Simulation summary

Compound; Symmetry; Case; Theory; Remark; Heat of formation [eV per atom]; experiment
LuGaN₂; R-3m, No. 166; -; optB88-vdW; -; -1.06; -
ordered Mg₀.₂₅Cd₀.₂₅Zn₀.₅O; Pm, No. 6; -; GGA-PBEsol; -; -1.66; -
ordered Mg₀.₅Cd₀.₅HfO₃; Pmn2₁, No. 31; -; GGA-PBE; doubtful: it includes the strain energy of another functional's geometry; -2.85; -
Nb₅Mn₅Si₆; P31m, No. 157; -; r²SCAN; doubtful; -0.45; -
Li₂AgAl; Fm-3m, No. 225; -; GGA-PBEsol; -; -0.14; -
Ba₂LaSbO₆; R-3, No. 148; -; LDA; doubtful: it includes the strain energy of another functional's geometry; -2.93; -
Ag₃NO₄; P-43n, No. 218; -; MACE-MPA-0 (machine-learned potential); -; -0.14; -
GaB₇N₄P₄; Pmm2, No. 25; -; PET-OMat-S (machine-learned potential); doubtful: it includes the strain energy of another functional's geometry; -0.33; -
cubic BaPbO₃; Pm-3m, No. 221; -; GGA-PBE; -; -1.64; -
Ba₂NbSnO₆; P4/mmm, No. 123; -; SevenNet-0 (machine-learned potential); -; -2.52; -
FeTi₂S₃Se; Cm, No. 8; -; PET-OMat-S (machine-learned potential); -; -1.07; -
MgIn₃; Cmmm, No. 65; -; revTPSS; doubtful: it includes the strain energy of another functional's geometry; -0.06; -
Bi2Br2ClI3; -; sheet; PBE+D3; -; -0.81; -
Pt₃Cd₃Ga₂; Pmm2, No. 25; -; GGA-PBE; doubtful: it includes the strain energy of another functional's geometry; -0.20; -
Zr₃TiZnAl₃; Pm, No. 6; -; PW91; doubtful: it includes the strain energy of another functional's geometry; -0.38; -
BaEuV₂O₆; P4/mmm, No. 123; -; GGA-PBEsol; -; -2.86; -
Ga4Al3As7; R3m; R3m order with 43% unlike pairs; PET-MAD-S 1.6+D3(BJ) (machine-learned potential); -; -0.51; -
Y2Pd2BiSb; R3m; -; GGA-PBEsol; -; -1.07; -
ordered Sn₀.₂Si₀.₈C; I-4m2, No. 119; -; PET-MAD-S 1.6 (machine-learned potential); -; -0.05; -
TeMoO₆; Pmm2, No. 25; -; LDA; doubtful: it includes the strain energy of another functional's geometry; -1.65; -
ordered Zr₀.₅Hf₀.₅Se₂; P-4m2, No. 115; -; GGA-PBEsol; -; -1.06; -
Co₃Ru; P-6m2, No. 187; -; PET-OMat-S (machine-learned potential); -; 0.11; -
Pb₆C₅Ge; P3m1, No. 156; -; rVV10; -; 1.28; -
CsAg₃O₂; P-3m1, No. 164; -; GGA-PBE; -; -0.42; -
B2 RhFe; Pm-3m, No. 221; -; GGA-PBE; -; -0.03; -
Ru2Pt2GeSi3; Pm; -; PET-OMat-S (machine-learned potential); -; -0.58; -
CuGaSeTe; P4/mmm; -; PET-OMAD-S (machine-learned potential); -; -0.14; -
WN; I4/mmm, No. 139; -; GGA-PBEsol; doubtful: it includes the strain energy of another functional's geometry; -0.20; WN (δ, WC-type, P-6m2): formation enthalpy -24.5 kJ/mol, or -0.127 eV/atom (298 K)
ordered MoS₀.₇₅Se₁.₂₅; P3m1, No. 156; ordered, space group P3m1, 15% unlike pairs; PBE+D3(BJ); -; -0.79; -
MoC2; P6222; -; GGA-PBE; -; 1.17; -
Cs₂Zn₃N₂S; P6/mmm, No. 191; -; AM05; -; -0.14; -
InGaAlN₃; P2₁, No. 4; -; PET-OMat-S+D3(BJ) (machine-learned potential); -; -0.73; -